Compound	Space group	Functional	Remark	Elastic modulus c11 [GPa]	Elastic modulus c12 [GPa]	Elastic modulus c13 [GPa]	Elastic modulus c33 [GPa]	Elastic modulus c44 [GPa]	Elastic modulus c66 [GPa]
CuZn₈	I4/mmm, no. 139	DFT (r2SCAN)	elastically unstable	103	105	78.6	132	0.2	28.6